DFT results

| Crystal | Space group | Case | Method | Remark | Result |
|---|---|---|---|---|---|
| As1 Au1 Te1 | Pca21, No. 29 | nanosheet, 1 layer | rVV10 | - | ionisation energy 4.87 eV |
| HgPb2Br4 | C2/m | (001) surface, 14.4 Å film | SOGGA | - | ionisation energy 6.36 eV |
| ordered AlP0.5As0.5 (100) surface | Pmn21, No. 31 | 5.9 Å film | LDA | doubtful: it includes the strain energy of another functional's geometry | surface energy 0.95 J/m² |
| As2 S1 Sb2 Sc5 | Imm2, No. 44 | - | rMS-RPBEl | doubtful: it includes the strain energy of another functional's geometry | excess enthalpy over a mechanical mixture of Immm Sc5As4S and Immm Sc5Sb4S 32.79 meV/atom |
| Ir6 Mo1 Rh1 | P-6m2, No. 187 | neutral Ir monovacancy (site 1 of 2), 24-atom cell | r2SCAN | - | mean outward relaxation of the nearest neighbours around the defect -0.032 Å; maximum host-atom displacement 0.081 Å |
| Al4 As3 Ga4 N5 | Cm, No. 8 | neutral Ga monovacancy (next to 2 N), 32-atom cell | r2SCAN | - | DOS within ~0.4 eV of E_F 0.148 states/eV per atom |
| ordered Ta0.125Nb0.875 | I4/mmm, No. 139 | neutral Nb on the Ta site, 32-atom cell, Ta-rich | LDA | doubtful: it includes the strain energy of another functional's geometry | formation enthalpy -0.03 eV |
| Hf1 N4 Ti5 V2 | Pm, No. 6 | vanadium-site Mo (site 1 of 2), 16.7% Mo | r2SCAN+D3(BJ)-ATM+SOC | - | DOS within ~0.4 eV of E_F 0.519 states/eV per atom |
| Fe3 V1 | Fmmm, No. 69 | - | PBEsol | doubtful | average volume per atom 11.3 Å^3/atom |
| At1 F1 Ra1 | P4/nmm, No. 129 | - | HSE06 | - | unit-cell parameter a 4.820 Å; lattice parameter c 8.627 Å; mass density 7.540 g/cm^3; mean nearest-neighbour distance 3.108 Å; separation of the closest pair of atoms 2.781 Å |
| Ru2Zn11In | C2 | far pair | optB88-vdW | doubtful: it includes the strain energy of another functional's geometry | defect pairing energy (negative when pairing is favourable) -0.040 eV |
| Fe1 Ir2 Pd1 (11-20) surface | R-3m, No. 166 | 6.7 Å film | PBEsol | - | work function Φ 4.77 eV |
| Hf4 In5 Mg1 (101) surface | P4/mmm, No. 123 | 9.2 Å film | HSE06 | - | DOS within ~0.2 eV of E_F 0.568 states/eV per atom |
| C4 Mg1 Sr1 | C2/m, No. 12 | - | HSE06 | - | average volume per atom 15.5 Å^3/atom |
| B1 Pd1 Pt2 (100) surface | Cmcm, No. 63 | 5.1 Å film | HSE06 | - | work function Φ 5.09 eV |
| Cd3 S2 Se1 Sn1 Te1 | Pmm2, No. 25 | - | vdW-DF-C09 | doubtful: it includes the strain energy of another functional's geometry | excess enthalpy over a mechanical mixture of Pmm2 Cd3SnS2Se2 and Pmm2 Cd3SnS2Te2 6.543 meV/atom |